Calculated properties

[DFT (r2SCAN)] Mn₂RhPd (space group Cmmm): compression modulus = 155 GPa
[DFT (r2SCAN)] TlThF₅ (space group P2₁/c): principal EFG component Vzz at the Tl site = 6.59 ×10²¹ V/m², EFG asymmetry parameter η at the Tl site = 0.45, principal EFG component Vzz at the Th site = -17.7 ×10²¹ V/m², EFG asymmetry parameter η at the Th site = 0.43, absolute value of eQV_zz/h at the thorium nucleus = 1328 MHz, highest Th NQR frequency = 386 MHz
[DFT (r2SCAN)] La₈Zn (space group I4/mmm): mean La Bader volume = 34.0 Å3, mean Zn Bader volume = 32.1 Å3
[DFT (r2SCAN)] VFe₂Rh₃ (space group Cmmm): product of resistivity and electron mean free path along the least favourable axis = 15.0 ×10⁻¹⁶ Ω m², degree of spin polarization of the current = 19 %
[DFT (r2SCAN)] Zr₂CuAl (space group P4/mmm): DOS(EF) = 0.55 per eV per atom
[DFT (r2SCAN)] Ba₂Pd₄Ga₃Si (space group P4̄m2): compression modulus = 69 GPa
[DFT (r2SCAN)] CaCu2(P2O7)2 (space group P-1): Cu 3d orbital occupancy per atom = 9.0, band center ε_3d − E_VBM of occupied Cu states = -2.57 eV, P 3p orbital occupancy per atom = 1.1, band center ε_3p − E_VBM of occupied P states = -5.34 eV, O 2p orbital occupancy per atom = 5.0, band center ε_2p − E_VBM of occupied O states = -3.02 eV
[DFT (r2SCAN)] HfPt2Cu (space group Pmmn): absolute value of eQV_zz/h at the copper nucleus = 21.6 MHz, highest Cu NQR frequency = 10.8 MHz
[DFT (r2SCAN)] Hf₂Co₃Si (space group P6₃/mmc): product of resistivity and electron mean free path along the least favourable axis = 21.7 ×10⁻¹⁶ Ω m²
[hybrid DFT (HSE06)] Pb4VO5(BO3) (space group P21/c): computed minimum direct energy gap = 4.04 eV, computed band gap in the presence of spin-orbit coupling = 3.78 eV, computed direct band gap with SOC = 3.88 eV
[r²SCAN shifted to the HSE06 gap] Cs2RhF6 (space group I4/mmm): refractive index at 589 nm (E ⊥ c) = 1.60, real part of the refractive index for E ∥ c at 589 nm = 1.56
[DFT (r2SCAN)] Y₂Ir₄CuSi₃ (space group P4̄m2): lightness in the CIE L*a*b* color space = 78, a* value = 2, CIE 1976 b* coordinate = 4, chroma in the CIE L*a*b* colour space = 5
[DFT (r2SCAN)] LaPd₄In₈ (space group I4/mmm): real permittivity ε′ at 633 nm = -5.7, imaginary part of the dielectric function at 633 nm = 21
[DFT (r2SCAN)] WMo (space group P4/nmm) (remark: metallic, and in good metals electrons carry most of the heat): B/G = 2.07, P-wave velocity VP = 5.75 km/s, transverse elastic wave velocity vt = 3.11 km/s, average speed of sound = 3.47 km/s, θ_Debye = 412 K, κph,min = 1.1 W m⁻¹ K⁻¹
[DFT (r2SCAN)] AgAsS2 (space group R-3): shear elastic modulus = 13.6 GPa, Young's modulus = 35.8 GPa, Poisson ratio = 0.32, theoretical density = 4.64 g/cm3, incompressibility K = 27.8 GPa, universal anisotropy = 1.5 [experimental value: density 4.77 g/cm³ (trechmannite, synthetic, X-ray density)]
[DFT (r2SCAN)] HfTi₂Te (space group Pnma): DOS(EF) = 0.80 per eV per atom